Calculated properties

## InGaNAs (P3m1)
DFT (PBE) results
near-Fermi-level density of states (DOS, window half-width ≈ 0.2 eV): 0.105 states/eV per atom

## iron palladium (R-3m), (10-10) face, 5.4 Å film
MEAM (force field) results
surface energy γ: 1.96 J/m^2

## CHf2Sn MAX phase (P63/mmc), S dopant on a C site (SC), 1 in 8
TPSS results
remark: doubtful
near-Fermi-level density of states (DOS, window half-width ≈ 0.4 eV): 0.321 states/eV per atom

## Li4O6PbZr (C2)
DFT (PBE) results
electron band mass: 0.66 m_0

## B2 RuZr
DFT (PBEsol) results
near-Fermi-level density of states (DOS, window half-width ≈ 0.4 eV): 0.368 states/eV per atom

## MnZn (Pm-3m)
BLYP results
near-Fermi-level density of states (DOS, window half-width ≈ 0.2 eV): 0.559 states/eV per atom
Fermi velocity averaged over the Fermi surface: 2.954 10⁵ m/s
electron spin polarization in an energy window around E_F: -63.63 %
largest on-site spin moment: 2.745 Bohr magnetons
expt.: Mn0.50Zn0.50 (alloy, β1, CsCl type, Pm-3m): ordered moment = 3.4 μB (for Mn, canted, total Mn moment, neutron diffraction)

## Sc2TiSiO7 (Cm)
SevenNet-l3i5 (machine-learned potential) results
average volume per atom: 12.6 Å³/atom

## CHf4N3 (R-3m), neutral N vacancy (VN) (site 2 of 2), 32-atom cell, from the pure elements
DFT (PBEsol) results
defect formation energy: 3.65 eV

## NbTi3 (I4/mmm), (100) face, 8.0 Å film
DFT (PBE) results
work function Φ: 4.04 eV

## lithium arsenide (Fm-3m), neutral As vacancy (VAs), 64-atom cell
DFT (LDA) results
remark: doubtful
net magnetic moment of the simulation cell (spin only): 0.222 Bohr magnetons
largest on-site spin moment: 0.002 Bohr magnetons

## orthorhombic silver(II) fluoride, freestanding sheet, 2 layers
DFT (LDA) results
work function Φ: 7.27 eV

## gallium-I, (001) face, 6.7 Å film
DFT (PBEsol) results
work function Φ: 4.27 eV
expt.: Ga (Cmce): work function = 4.32 eV (polycrystal, photoelectric effect)

## vacancy-ordered double perovskite cesium platinum iodide, neutral interstitial Pt (Pt_i), 36-atom cell
r2SCANh results
remark: doubtful: the k-mesh, or the interpolation on it, may be too coarse
net magnetic moment of the simulation cell (spin only): 2 Bohr magnetons
largest on-site spin moment: 0.109 Bohr magnetons

## HfMoN2 (P-6m2), neutral Mo vacancy (VMo), 32-atom cell
DFT (r2SCAN) results
near-Fermi-level density of states (DOS, window half-width ≈ 0.4 eV): 0.433 states/eV per atom

## CaSeO4 (I41/a), F substituting for O, 1 in 16
DFT (PBE) results
net magnetic moment of the simulation cell (spin only): 1 Bohr magnetons
largest on-site spin moment: 0.220 Bohr magnetons

## diamond-cubic Ge (Fd-3m), In substituting for Ge, 1 in 32
revPBE results
near-Fermi-level density of states (DOS, window half-width ≈ 0.4 eV): 0.110 states/eV per atom

## GaO6Sr2V (Fm-3m)
PBEsol+U results
remark: doubtful
harmonic average of the effective mass of holes over crystal directions: 1.082 m_0

## CoGeRuSi (P21), (100) face, 4.6 Å film
SevenNet-l3i5 (machine-learned potential) results
surface energy γ: 1.38 J/m^2

## lithium metal (Im-3m)
DFT (PBEsol) results
near-Fermi-level density of states (DOS, window half-width ≈ 0.2 eV): 0.481 states/eV per atom
Fermi velocity averaged over the Fermi surface: 8.367 10⁵ m/s

## CuTi (P4/mmm), (110) face, 9.3 Å film
DFT (PBEsol) results
near-Fermi-level density of states (DOS, window half-width ≈ 0.2 eV): 1.387 states/eV per atom

## TaWGeSi3 (Amm2)
rev-vdW-DF2 results
near-Fermi-level density of states (DOS, window half-width ≈ 0.4 eV): 0.261 states/eV per atom

## BMnV (Fmmm)
DFT (LDA) results
net magnetization: 0.15 μB/atom

## GeSi2Sn (R3m)
DFT (PBEsol) results
cell length a: 4.064 Å
c-axis lattice parameter: 20.11 Å
density: 4.289 g/cc
mean nearest-neighbour distance: 2.446 Å
minimum interatomic distance excluding H atoms: 2.389 Å

## InGaPAs, (11-20) film, about 8 Å thick (on the ordered crystal's own axes), with Sb for the outermost As
r2SCAN+rVV10 results
electron affinity: 3.74 eV